Calculated properties

Formula & Space group & System & Method & Calculated energy gap [eV] \\
\hline
Ca4SeTe3 & Cmmm & uniaxial [010] strain of +3% & HSE12s & 2.40 \\